{"formula": "Ge3 Nb4 Ru1", "sg": "I4/mcm, No. 140", "xc": "r²SCAN", "remark": "the magnetic order is undecided", "magnetic moment per atom [Bohr magnetons per atom]": 0.13}
{"formula": "Ag1 Cu1 Si1 Sr1 Te4", "sg": "P31, No. 144", "xc": "r²SCAN", "magnetic moment per atom [Bohr magnetons per atom]": 0.00}
{"formula": "Ga3 In1 N4", "sg": "Cmc21, No. 36", "xc": "r²SCAN", "magnetic moment per atom [Bohr magnetons per atom]": 0.00}
{"formula": "Al1 Ga1 Se2 Si2", "sg": "P-3m1, No. 164", "xc": "r²SCAN+D4", "magnetic moment per atom [Bohr magnetons per atom]": 0.00}
{"formula": "Al7 P7 Si2", "sg": "R3m, No. 160", "xc": "r²SCAN", "magnetic moment per atom [Bohr magnetons per atom]": 0.00}
{"formula": "In1 K5 Se4", "sg": "Pmn21, No. 31", "xc": "r²SCAN+rVV10", "magnetic moment per atom [Bohr magnetons per atom]": 0.00}
{"formula": "Mg1 Pb1 S2", "sg": "R-3m, No. 166", "xc": "r²SCAN", "magnetic moment per atom [Bohr magnetons per atom]": 0.00}
{"formula": "Al1 Be2 Li1 S4", "sg": "P21/c, No. 14", "xc": "r²SCAN", "magnetic moment per atom [Bohr magnetons per atom]": 0.00}
{"formula": "Fe1 Se2 Zn1", "sg": "R3m, No. 160", "xc": "HSEsol", "remark": "the magnetic order is undecided", "magnetic moment per atom [Bohr magnetons per atom]": 0.00}
{"formula": "Br2 Pd1", "sg": "Pnma, No. 62", "xc": "r²SCAN", "magnetic moment per atom [Bohr magnetons per atom]": 0.00}
{"formula": "Cd3 In1", "sg": "R-3m, No. 166", "xc": "r²SCAN+rVV10", "magnetic moment per atom [Bohr magnetons per atom]": 0.00}
{"formula": "B2 Ta1", "sg": "R-3m, No. 166", "xc": "PBEsol", "magnetic moment per atom [Bohr magnetons per atom]": 0.00}